When thermal ALD of RhAl on Al/Rh-terminated RhAl(110) from RhCp(CO)2, then Al(C2H5)3 (doses: 10 Pa for 2 s then 100 Pa for 10 s, with 5 s purges) is calculated with a mean-field microkinetic model on r2SCAN+rVV10//rev-vdW-DF2 (worse than guessing on published processes) (remark: this model missed its lab check; the model has no sink for the precursor's carbon, so any that stays limits growth; no growth of RhAl, with solid C favoured; that may be false, as this functional puts deposition too far uphill; not yet steady), the net Al GPC at 200 °C is 0.026 atoms/nm² and the net Rh GPC at 200 °C is 0.026 atoms/nm².
When TiAl thermal ALD (TiI4 → AlH(CH3)2) on Al-terminated gamma-TiAl(110) (doses: 10 Pa for 2 s then 100 Pa for 10 s, with 5 s purges) is calculated with a mean-field microkinetic model on rev-vdW-DF2 (worse than guessing on published processes) (remark: this model missed its lab check; some by-products' volatility is assumed; saturation is unsure, as dense layers rebuild the surface; the cycles deposit an excess of the co-reactant's metal, off the film's composition, with solid TiC favoured; the amount may depend on the film's assumed reach; the co-reactant alone keeps depositing its own metal), the net Al GPC at 400 °C is 170 atoms/nm² and the net Ti GPC at 400 °C is 13 atoms/nm².
When thermal ALD of IrAl on Al/Ir-terminated IrAl(110) from Ir(Me-amd)(CO)2, then Al(CH3)3, then H2 (doses: 10 Pa for 2 s then 100 Pa for 10 s then 100 Pa for 10 s, with 5 s purges, Me-amd: N,N'-dimethylacetamidinate) is calculated with a mean-field microkinetic model on RPBE//rev-vdW-DF2 (worse than guessing on published processes) (remark: this model missed its lab check; growth from the precursor alone may be false; the precursor already loosens a ligand as it lands; the model has no sink for the precursor's carbon, so any that stays limits growth; unlimited, CVD-like growth from an endless supply of gas, off the film's composition, with solid C favoured), the net Al GPC at 200 °C is 0.00 atoms/nm², the net Ir GPC at 200 °C is 3.9 atoms/nm², the net Al GPC at 300 °C is 0.0088 atoms/nm², the net Ir GPC at 300 °C is 63 atoms/nm², the net Al GPC at 400 °C is 1.2 atoms/nm² and the net Ir GPC at 400 °C is 400 atoms/nm².
We ran a mean-field microkinetic model on optB88-vdW//rev-vdW-DF2 (worse than guessing on published processes) on thermally activated (plasma-free) ALD of Al3Ti on Al3Ti(110) with Al termination, exposures in the order Ti(C6H6)2, Al(CH3)3, H2 (doses: 10 Pa for 2 s then 100 Pa for 10 s then 100 Pa for 10 s, with 5 s purges) (remark: this model missed its lab check; the model has no sink for the precursor's carbon, so any that stays limits growth; saturation is unsure, as dense layers rebuild the surface; no growth of Al3Ti, with solid TiC favoured; that may be false, as this functional puts deposition too far uphill; not yet steady) and found that its net Al GPC at 200 °C is -0.016 atoms/nm², its net Ti GPC at 200 °C is 0.00 atoms/nm², its net Al GPC at 300 °C is 0.0061 atoms/nm² and its net Ti GPC at 300 °C is 0.00 atoms/nm².
When thermal ALD of RuAl on Al-terminated RuAl(100) from Ru(dmbd)(CO)3, then Al(CH3)2Cl, then H2 (doses: 10 Pa for 2 s then 100 Pa for 10 s then 100 Pa for 10 s, with 5 s purges, dmbd: 2,3-dimethylbutadiene) is calculated with a mean-field microkinetic model on optB88-vdW//rev-vdW-DF2 (worse than guessing on published processes) (remark: this model missed its lab check; growth from the precursor alone may be false; the model has no sink for the precursor's carbon, so any that stays limits growth; no growth of RuAl, with solid Al2O3 favoured; that may be false, as this functional puts deposition too far uphill), the net Al GPC at 300 °C is 0.00 atoms/nm² and the net Ru GPC at 300 °C is 0.00 atoms/nm².
When thermal ALD of CoAl on Al/Co-terminated CoAl(110) from Co(iPr-amd)2, then Al(CH3)2Cl, then H2 (doses: 10 Pa for 2 s then 100 Pa for 10 s then 100 Pa for 10 s, with 5 s purges, iPr-amd: N,N'-diisopropylacetamidinate) is calculated with a mean-field microkinetic model on optB88-vdW//rev-vdW-DF2 (worse than guessing on published processes) (remark: this model missed its lab check; the precursor already loosens a ligand as it lands; the model has no sink for the precursor's carbon, so any that stays limits growth; self-limited growth), the net Al GPC at 400 °C is 0.97 atoms/nm² and the net Co GPC at 400 °C is 0.92 atoms/nm².
We ran a mean-field microkinetic model on rev-vdW-DF2 (worse than guessing on published processes) on thermally activated ALD of NiAl on (110)-oriented, Al/Ni-terminated NiAl with consecutive Ni[MeC(NMe)2]2, AlCl3 and H2 doses in each cycle (doses: 10 Pa for 2 s then 100 Pa for 10 s then 100 Pa for 10 s, with 5 s purges, Me-amd: N,N'-dimethylacetamidinate) (remark: this model missed its lab check; growth from the precursor alone may be false; the precursor already loosens a ligand as it lands; the model has no sink for the precursor's carbon, so any that stays limits growth; by-products leave only because the model's crowding weakens their binding; unlimited, CVD-like growth from an endless supply of gas, off the film's composition, with solid C favoured) and found that its net Al GPC at 200 °C is 0.14 atoms/nm², its net Ni GPC at 200 °C is 510 atoms/nm², its net Al GPC at 300 °C is 2.9 atoms/nm², its net Ni GPC at 300 °C is 8300 atoms/nm², its net Al GPC at 400 °C is 2.8 atoms/nm² and its net Ni GPC at 400 °C is 6400 atoms/nm².
We ran a mean-field microkinetic model on r2SCAN+rVV10//rev-vdW-DF2 (worse than guessing on published processes) on thermal ALD of Al3Ta on Al-terminated Al3Ta(110) from Ta((CH3)3CN)(N(CH3)2)3, then Al(CH3)3, then H2 (doses: 10 Pa for 2 s then 100 Pa for 10 s then 100 Pa for 10 s, with 5 s purges) (remark: this model missed its lab check; growth from the precursor alone may be false; the model has no sink for the precursor's carbon, so any that stays limits growth; the cycles deposit an excess of the co-reactant's metal, with solid C favoured; the co-reactant alone keeps depositing its own metal) and found that its net Al GPC at 400 °C is 69 atoms/nm² and its net Ta GPC at 400 °C is 0.00 atoms/nm².
We ran a mean-field microkinetic model on optB88-vdW//rev-vdW-DF2 (worse than guessing on published processes) on thermal ALD of Al3Sc on Al/Sc-terminated Al3Sc(111) from ScCl3, then AlCl3, then H2 (doses: 10 Pa for 2 s then 100 Pa for 10 s then 100 Pa for 10 s, with 5 s purges) (remark: this model missed its lab check; saturation is unsure, as dense layers rebuild the surface; etching; that may be false, as this functional puts deposition too far uphill; the amount may depend on the film's assumed reach) and found that its net Al GPC at 300 °C is -11 atoms/nm², its net Sc GPC at 300 °C is -3.8 atoms/nm², its net Al GPC at 400 °C is -11 atoms/nm² and its net Sc GPC at 400 °C is -3.8 atoms/nm².
When thermal ALD of CuAl2 on Al-terminated θ-CuAl2(001) from [CuI]3, then AlH3(N(CH3)3) (doses: 10 Pa for 2 s then 100 Pa for 10 s, with 5 s purges) is calculated with a mean-field microkinetic model on optB88-vdW//rev-vdW-DF2 (worse than guessing on published processes) (remark: this model missed its lab check; growth from the precursor alone may be false; saturation is unsure, as dense layers rebuild the surface; unlimited, CVD-like growth from an endless supply of gas, off the film's composition; not yet steady), the net Al GPC at 400 °C is 2500 atoms/nm² and the net Cu GPC at 400 °C is 7500 atoms/nm².